Calculations on NbHf₃S₈ (P3̄m1) with DFT-r2SCAN yield a near-Fermi-level density of states (DOS, window half-width ≈ 0.4 eV) of 0.203 states/eV per atom.